Computed values

We ran rev-vdW-DF2 on RuO(C6H6)* → Ru(C6H6)* + O* on Ru(10-11) (remark: close to its periodic image, so may depend on the cell's size) and found that its r(Ru···O) of the scissile bond in the transition structure is 2.45 Å, its ν_imag of the transition state (magnitude, slab frozen) is 163 cm-1, its net adsorbate charge at the transition state from Bader analysis is -1.02 e and its ΔZPE‡ (forward) is -0.01 eV.